First-principles data

formula & space group & system & theory & remark & result \\
\hline
Mg3VNi4 intermetallic & R-3m & -1.6% uniaxial strain along [11-20] & BEEF-vdW & - & mean density of states in a window of roughly ±0.2 eV centred on EF 0.813 states/eV per atom \\
MoCo6Ti5 intermetallic & Cmmm & - & r2SCAN+rVV10 & - & ΔHf -0.35 eV/atom \\
yttrium rhodium phosphide (YRhP) & I4_1md & - & HSE06 hybrid DFT & - & average volume per atom 18.3 Å^3/atom \\
cesium tantalum bromide (CsTaBr6) & R-3 & - & WC & - & lowest zone-center optical phonon frequency (negative if imaginary) 27.75 cm⁻¹ \\
RbGeCl3 & Cmcm & - & GGA-PBEsol & - & polycrystalline longitudinal sound velocity 3.604 km/s; aggregate shear-wave velocity VS 1.933 km/s; Debye temperature ΘD from the average sound velocity 215.3 K \\
barium bismuth oxide (Ba3Bi2O7) & I4/mmm & +2% biaxial strain in the (001) plane & GGA-PBEsol & - & average volume per atom 17.9 Å^3/atom \\
Ge3Si6C5 & R3m & - & DFT-LDA & - & mean density of states in a window of roughly ±0.4 eV centred on EF 0.259 states/eV per atom \\
ScPt2Ga intermetallic & Cmcm & - & DFT-LDA & doubtful: it includes the strain energy of another functional's geometry & ΔHf -1.04 eV/atom \\
Zn4S3Te & R3m & at 2 GPa & HSE06 hybrid DFT & - & volumetric strain -2.548 % \\
In4NAs2Sb & R3m & -1% uniaxial strain along [0001] & HSE06 hybrid DFT & - & mean density of states in a window of roughly ±0.2 eV centred on EF 0.092 states/eV per atom \\
La3Si2C2 & I4/mmm & - & SevenNet-l3i5 (machine-learned potential) & - & GH 34.00 GPa; polycrystalline Young's modulus (Hill) 87.73 GPa; elastic stiffness constant C11 115.7 GPa; elastic stiffness constant C12 69.77 GPa; elastic stiffness constant C13 40.53 GPa; elastic stiffness constant C33 102.0 GPa \\
NiCo4Pd intermetallic & P3m1 & - & PET-OMat-S (machine-learned potential) & - & GH 82.87 GPa; polycrystalline Young's modulus (Hill) 215.6 GPa; elastic stiffness constant C11 309.9 GPa; elastic stiffness constant C12 132.3 GPa; elastic stiffness constant C13 101.6 GPa; elastic stiffness constant C33 329.4 GPa \\